Q: What does HSE06 on r2SCAN geometries give for an O atom (neighbours Ga at 1.82 Å (which has 4 O), Zn at 1.87 Å (4 O), Zn at 1.98 Å (4 O); 2.62 Å from the defect) at interstitial H (charge 0; as H on metal; nearest metals Zn at 1.8 Å, Zn at 1.8 Å, Zn at 3.4 Å, Zn at 3.4 Å and Ga at 3.5 Å) in amorphous InGaZnO4 of low density (5.53 g/cm³) (remark: a learned potential made the glass; this form is never the stable one in HSE06)?
A: The isotropic ¹⁷O hyperfine coupling is -22.0 MHz, the principal ¹⁷O hyperfine value (smallest in size) is -9.1 MHz, the principal ¹⁷O hyperfine value (middle in size) is -9.3 MHz and the principal ¹⁷O hyperfine value (largest in size) is -47.6 MHz.

Task: estimate the DFT (r2SCAN) result for an O atom (neighbours Ga at 1.88 Å (which has 4 O), Ga at 1.88 Å (3 O), Ga at 1.97 Å (5 O); 2.94 Å from the defect) at an O vacancy (charge +1; the missing O was bonded to 1 In and 2 Ga; nearest metals Ga at 1.8 Å, Ga at 2.0 Å, In at 2.1 Å, Ga at 3.6 Å and Ga at 3.6 Å) in amorphous indium-gallium oxide (1:5 In:Ga) (remark: not checked against measurements; a learned potential made the glass; this form is never the stable one in HSE06).
Answer: isotropic ¹⁷O hyperfine coupling -40.6 MHz, principal ¹⁷O hyperfine value (smallest in size) -30.6 MHz, principal ¹⁷O hyperfine value (middle in size) -30.9 MHz and principal ¹⁷O hyperfine value (largest in size) -60.2 MHz

Q: What does HSE06 on r2SCAN geometries give for an O atom (neighbours In at 2.12 Å (which has 5 O), In at 2.20 Å (5 O), In at 2.20 Å (6 O), In at 2.22 Å (6 O); 3.11 Å from the defect) at an O vacancy (charge +1; the missing O was bonded to 4 In; nearest metals In at 2.2 Å, In at 2.3 Å, In at 2.5 Å, In at 2.7 Å and Ga at 3.3 Å) in amorphous phase of In-Ga-Zn-O with 4:1:1 cation stoichiometry (remark: not checked against measurements; a learned potential made the glass; it may ionize in a larger cell; this form is never the stable one in HSE06)?
A: The isotropic ¹⁷O hyperfine coupling is -87.0 MHz, the principal ¹⁷O hyperfine value (smallest in size) is -75.0 MHz, the principal ¹⁷O hyperfine value (middle in size) is -76.0 MHz and the principal ¹⁷O hyperfine value (largest in size) is -109 MHz.

Task: estimate the DFT (r2SCAN) result for an O atom (neighbours Ga at 1.84 Å (which has 4 O), Zn at 1.86 Å (3 O), Zn at 1.95 Å (4 O); 3.68 Å from the defect) at an O vacancy holding one H (charge 0; as H on metal; the missing O was bonded to 1 In, 1 Ga and 2 Zn; nearest metals Ga at 1.8 Å, Zn at 2.3 Å, In at 2.5 Å, Zn at 2.5 Å and Ga at 3.4 Å) in amorphous In-Ga-Zn oxide (In:Ga:Zn = 1:1:2) (remark: not checked against measurements; a learned potential made the glass; this form is never the stable one in HSE06).
Answer: isotropic ¹⁷O hyperfine coupling -39.6 MHz, principal ¹⁷O hyperfine value (smallest in size) -25.0 MHz, principal ¹⁷O hyperfine value (middle in size) -25.2 MHz and principal ¹⁷O hyperfine value (largest in size) -68.6 MHz

Q: What does LAK on r2SCAN geometries give for an O atom (neighbours Ga at 1.83 Å (which has 3 O), In at 2.16 Å (5 O), In at 2.21 Å (6 O); 2.78 Å from the defect) at an O vacancy (charge +1; the missing O was bonded to 1 In, 1 Ga and 1 Zn; nearest metals Ga at 1.9 Å, In at 2.1 Å, Zn at 2.1 Å, Zn at 3.4 Å and Ga at 3.5 Å) in amorphous phase of In-Ga-Zn-O with 1:2:1 cation stoichiometry (remark: not checked against measurements; a learned potential made the glass; this form is never the stable one in HSE06)?
A: The isotropic ¹⁷O hyperfine coupling is -69.0 MHz, the principal ¹⁷O hyperfine value (smallest in size) is -52.0 MHz, the principal ¹⁷O hyperfine value (middle in size) is -52.0 MHz and the principal ¹⁷O hyperfine value (largest in size) is -104 MHz.

Q: What does HSE06 on r2SCAN geometries give for an O atom (neighbours Ga at 1.83 Å (which has 4 O), Zn at 1.93 Å (5 O), In at 2.09 Å (4 O); 3.13 Å from the defect) at an O vacancy (charge +1; the missing O was bonded to 3 In; nearest metals In at 2.0 Å, In at 2.1 Å, In at 2.5 Å, Zn at 3.4 Å and Ga at 3.5 Å) in amorphous phase of In-Ga-Zn-O with 2:3:1 cation stoichiometry (remark: not checked against measurements; a learned potential made the glass; this form is never the stable one in HSE06)?
A: The isotropic ¹⁷O hyperfine coupling is -38.8 MHz, the principal ¹⁷O hyperfine value (smallest in size) is -28.8 MHz, the principal ¹⁷O hyperfine value (middle in size) is -28.9 MHz and the principal ¹⁷O hyperfine value (largest in size) is -58.8 MHz.

Task: estimate the HSE06 on r2SCAN geometries result for an O atom (neighbours Ga at 1.84 Å (which has 4 O), Ga at 1.86 Å (3 O), Ga at 1.94 Å (5 O); 3.21 Å from the defect) at an O vacancy holding one H (charge 0; as H on metal; the missing O was bonded to 3 Ga; nearest metals Ga at 1.6 Å, Ga at 1.8 Å, Ga at 2.0 Å, Ga at 3.5 Å and Ga at 3.5 Å) in amorphous Ga-Zn oxide (Ga:Zn = 5:1) (remark: not checked against measurements; a learned potential made the glass; the structure isn't a minimum in HSE06; this form is never the stable one in HSE06).
Answer: isotropic ¹⁷O hyperfine coupling -37.5 MHz, principal ¹⁷O hyperfine value (smallest in size) -24.7 MHz, principal ¹⁷O hyperfine value (middle in size) -24.9 MHz and principal ¹⁷O hyperfine value (largest in size) -62.9 MHz

Task: estimate the DFT (r2SCAN) result for an O atom (neighbours Zn at 1.99 Å (which has 4 O), Zn at 2.02 Å (4 O), Zn at 2.07 Å (4 O), In at 2.25 Å (5 O); 3.0 Å from the defect) at an O vacancy (charge +1; the missing O was bonded to 2 In and 1 Zn; nearest metals Zn at 1.7 Å, In at 1.8 Å, In at 2.3 Å, In at 3.3 Å and Zn at 3.6 Å) in amorphous indium-zinc oxide (1:2 In:Zn) (remark: not checked against measurements; a learned potential made the glass; this form is never the stable one in HSE06).
Answer: isotropic ¹⁷O hyperfine coupling -38.4 MHz, principal ¹⁷O hyperfine value (smallest in size) -23.6 MHz, principal ¹⁷O hyperfine value (middle in size) -23.8 MHz and principal ¹⁷O hyperfine value (largest in size) -67.9 MHz

Task: estimate the DFT (r2SCAN) result for an O atom (neighbours Zn at 1.91 Å (which has 4 O), Zn at 1.97 Å (4 O), Ga at 2.00 Å (5 O), Zn at 2.35 Å (5 O); 2.4 Å from the defect) at interstitial H (charge 0; as H on metal; nearest metals Ga at 1.8 Å, Ga at 2.5 Å, Zn at 2.7 Å, Zn at 3.1 Å and Zn at 3.3 Å) in amorphous phase of In-Ga-Zn-O with 1:3:6 cation stoichiometry (remark: a learned potential made the glass; this form is never the stable one in HSE06).
Answer: isotropic ¹⁷O hyperfine coupling -16.1 MHz, principal ¹⁷O hyperfine value (smallest in size) 7.8 MHz, principal ¹⁷O hyperfine value (middle in size) 8.0 MHz and principal ¹⁷O hyperfine value (largest in size) -64.0 MHz

Q: What does DFT (r2SCAN) give for an O atom (neighbours Ga at 1.94 Å (which has 4 O), Ga at 2.04 Å (5 O), In at 2.05 Å (3 O); 3.24 Å from the defect) at an O vacancy holding one H (charge 0; as H on metal; the missing O was bonded to 3 Ga; nearest metals Ga at 1.8 Å, In at 2.0 Å, Ga at 2.7 Å, Ga at 3.3 Å and Ga at 3.4 Å) in amorphous indium-gallium oxide (1:1 In:Ga) (remark: not checked against measurements; a learned potential made the glass; this form is never the stable one in HSE06)?
A: The isotropic ¹⁷O hyperfine coupling is -18.8 MHz, the principal ¹⁷O hyperfine value (smallest in size) is -8.7 MHz, the principal ¹⁷O hyperfine value (middle in size) is -9.1 MHz and the principal ¹⁷O hyperfine value (largest in size) is -38.5 MHz.

Q: What does LAK on r2SCAN geometries give for an O atom (neighbours In at 2.13 Å (which has 4 O), In at 2.14 Å (5 O), In at 2.20 Å (6 O), In at 2.23 Å (6 O); 3.53 Å from the defect) at an O vacancy holding one H (charge 0; as H on metal; the missing O was bonded to 2 In and 1 Zn; nearest metals In at 2.0 Å, In at 2.0 Å, Zn at 3.0 Å, Zn at 3.3 Å and In at 3.7 Å) in amorphous indium-zinc oxide (2:1 In:Zn) (remark: not checked against measurements; a learned potential made the glass; it may ionize in a larger cell; this form is never the stable one in HSE06)?
A: The isotropic ¹⁷O hyperfine coupling is -45.6 MHz, the principal ¹⁷O hyperfine value (smallest in size) is -35.5 MHz, the principal ¹⁷O hyperfine value (middle in size) is -35.9 MHz and the principal ¹⁷O hyperfine value (largest in size) is -65.4 MHz.

Task: estimate the LAK on r2SCAN geometries result for an O atom (neighbours Ga at 1.85 Å (which has 3 O), Ga at 1.97 Å (5 O), Zn at 2.06 Å (4 O), Ga at 2.17 Å (5 O); 3.34 Å from the defect) at an O vacancy (charge +1; the missing O was bonded to 2 Ga and 2 Zn; nearest metals Ga at 1.8 Å, Zn at 2.1 Å, Ga at 2.4 Å, Zn at 2.5 Å and Ga at 3.4 Å) in amorphous gallium-zinc oxide (2:1 Ga:Zn) (remark: not checked against measurements; a learned potential made the glass; this form is never the stable one in HSE06).
Answer: isotropic ¹⁷O hyperfine coupling -51.9 MHz, principal ¹⁷O hyperfine value (smallest in size) -41.7 MHz, principal ¹⁷O hyperfine value (middle in size) -41.9 MHz and principal ¹⁷O hyperfine value (largest in size) -72.2 MHz